C14H18O4 [P2_1] was studied in r2SCAN+rVV10, where its formation energy equals -0.2 eV/atom. Within r2SCAN+rVV10, C14H18ClNO3 [P-1] is found to have an average volume of carbon atoms by Bader partitioning of 9.1 Å3, an average volume of hydrogen atoms by Bader partitioning of 6.3 Å3, an average volume of oxygen atoms by Bader partitioning of 16.7 Å3, an average volume of nitrogen atoms by Bader partitioning of 13.2 Å3 and an average volume of chlorine atoms by Bader partitioning of 30.2 Å3. Within r2SCAN, Ta4Zn5 [I4/mmm] is found to have a density of states at the Fermi level of 0.43 per eV per atom. Tl2AgCuSe4 [I-4] was studied in r2SCAN+rVV10, where its wavelength of the reflectance dip equals 420 nm and its R_min at the reflectivity dip equals 22 %. Li4MnO4 [P-1] was studied in r2SCAN+U, where its formation energy equals -2.0 eV/atom. SrLa3Ir [Imma] was studied in r2SCAN, where its electric field gradient Vzz at Sr equals 1.27 ×10²¹ V/m², its Sr-site field-gradient asymmetry parameter equals 0.11, its magnitude of CQ(Sr) equals 9.34 MHz and its highest pure quadrupole resonance frequency of strontium equals 1.56 MHz. Within r2SCAN+rVV10, NiIrSe4 [C2/m] is found to have a C44 of 52.9 GPa, a C55 of 40.1 GPa, a C66 of 22.6 GPa, a C15 of -17.7 GPa, a C25 of -13.3 GPa and a C35 of -34.3 GPa. Within r2SCAN, Mg2Ir3Sn [P-3m1] is found to have a compression modulus of 185 GPa. Within r2SCAN+U+rVV10 shifted to the HSE06 gap, RbMnBrCl2 [R-3m] is found to have a photon energy hν at the 1 per micron onset of direct absorption of 5.11 eV, a calculated absorption onset relative to the band gap of 0.00 eV, a photon energy hν at the 10 per micron onset of direct absorption of 5.29 eV, an α at 589 nm (direct transitions only) of 0.00 per μm and a η_max of an ideal 0.5 μm thick solar cell (direct transitions only) of 0.0 %. LiGeVTe3 [P2_1/m] was studied in r2SCAN+rVV10, where its formation energy relative to the convex hull equals 62 meV/atom, its E_coh equals 3.54 eV/atom, its D_calc equals 5.61 g/cm^3 and its formation energy E_f calculated with spin–orbit coupling (SOC) equals -0.513 eV/atom. Within r2SCAN, Sc4RhGa3 [P4/mmm] is found to have a volume-normalized absorption cross section of a small nanosphere in water (400–700 nm) of 15 μm²/μm³ and a volume-normalized absorption cross section of a small nanosphere in water (700–1350 nm) of 3.7 μm²/μm³. Sr2AgZn4Ga3 [P-4m2] was studied in r2SCAN, where its lightness (L*) equals 84, its CIE a* equals -5, its CIELAB b* equals 7 and its CIELAB chroma equals 9. MgNb4VO12 [P1] was studied in r2SCAN+U, where its magnitude of CQ(V) equals 3.40 MHz and its highest pure quadrupole resonance frequency of vanadium equals 0.706 MHz. Cu11Mg4O15 [Pmm2] was studied in r2SCAN+U, where its net spin moment equals 0.0 μ_B/atom. STAS (Sr3Al3TaSi2O14) was studied in r2SCAN, where its compression modulus equals 109 GPa. Within r2SCAN, Co2Ni3Pt [R-3m] is found to have a C11 of 380 GPa, a C12 of 161 GPa, a C13 of 130 GPa, a C33 of 379 GPa, a C44 of 54.7 GPa and a C14 of -14.9 GPa.